Task: estimate the r²SCAN ΔSCF on r²SCAN+rVV10 geometries result for a surface Ta atom (bonded to 3 N, and to O and C of the adsorbate; level with the adsorbate-free surface's top heavy atom; Ta-N 2.22 to 2.27 Å, Ta-adsorbate O 2.09 Å, Ta-adsorbate C 2.36 Å) beside reacted acetic acid (split into C2H3O (on Ta), O (on Ta) and H (on Ta)) on bare θ-TaN(0001), ending in Ta (adsorption density 1.12 nm⁻²) (remark: its lab check passed, but had no case like this; the surface is metastable, as it has a lower form; other products may be lower).
Answer: Ta 4f7/2 core-level shift with respect to the substrate line -0.23 eV, Ta 4f7/2 XPS shift due to initial-state effects, measured from the substrate's own peak 0.16 eV and relaxation contribution to the Ta 4f7/2 chemical shift with respect to the substrate peak -0.39 eV